Computed values

* trigonal cesium gadolinium scandium selenide Cs2GdScSe4 (P-3m1): r²SCAN+rVV10 mh (∥ ab) 0.64 m_e, hole effective mass along c 18 m_e
* triclinic lithium osmium oxide Li2OsO4 (P-1): DFT-r2SCAN effective hole mass at 25 degrees from the direction perpendicular to the a–c plane 5.6 m_e, hole mass 14° off [11−1] 13 m_e, hole mass 18° off [111] 46 m_e
* Ag3PtF7 (Cm): DFT-r2SCAN hole effective mass along c 3.0 m_e, mh* (⊥ bc plane) 40 m_e
* orthorhombic sodium gallium fluoride NaGaF4 (Pbcn): DFT-r2SCAN b-axis hole mass mh,b 2.4 m_e, hole effective mass along the a axis 8.7 m_e